compound, space group, method, remark, electron effective mass m* [mₑ]
KLiO, No. 129, AK13, -, 1.09
In2Ga2AlP5, Imm2, DFT (PBEsol), -, 0.11
MgZn₂As₂, No. 164, r2SCAN meta-GGA, -, 0.18
CsNaS, No. 131, r2SCAN meta-GGA, -, 0.35
HfSi₂C₃, No. 156, WC, doubtful, 0.69
BaSrMgAs₂, No. 36, SG4, -, 0.31
ordered AlP₀.₄Sb₀.₂As₀.₄, No. 5, rMGGAC, doubtful, 0.33
SrLiBi, No. 187, r2SCAN meta-GGA, -, 0.58